Simulation summary

The (100) face of lutetium zirconium antimonide LuZrSb [No. 139] (8.5 Å film) was studied in PBE, where its work function equals 3.74 eV.
A two-dimensional (2D) nanosheet of ordered W0.5Mo0.5Te2 [No. 31] (1 layer) was studied in PBE+D3(BJ), where its work function equals 4.39 eV.
The (110) surface of CoRu [P4/mmm] (10.8 Å film) was studied in r2SCAN+rVV10 (remark: doubtful), where its work function equals 4.70 eV.
A two-dimensional (2D) nanosheet of CdCl2-type NiI2 (4 layers) was studied in LDA (remark: not the ground state), where its work function equals 5.29 eV.
Within optB88-vdW, a two-dimensional (2D) nanosheet of Ge4H is found to have a work function of 4.51 eV.
A thin (110)-oriented layer of niobium carbide NbC (about 13 Å thick, with W for the outermost Nb) was studied in PBE, where its work function equals 4.75 eV.
Within PBEsol, the (001) surface of rock-salt GeC [Fm-3m] (4.3 Å film) is found to have a work function of 4.67 eV.
The (010) face of strontium zinc silicide SrZn2Si2 [No. 44] (4.4 Å film) was studied in LDA, where its work function equals 4.07 eV.
The (110) face of molybdenum nickel silicide MoNiSi [No. 216] (7.9 Å film) was studied in r2SCAN (remark: doubtful), where its work function equals 4.83 eV.
Within r2SCAN+rVV10, the (0001) surface of C40 NbSi2 [P6222] (10.9 Å film) is found to have a work function of 4.13 eV. Measurements on NbSi2 (P6222) find a work function of 4.19 eV (298 K).
Within LDA, hcp Y (10-10) [No. 194] (9.3 Å film) is found to have a work function of 3.42 eV. Measurements on Y (hcp, P63/mmc) find a work function of 3.1 eV (polycrystal).
PtSTe (11-20) [No. 156] (7.7 Å film) was studied in r2SCAN, where its work function equals 5.17 eV.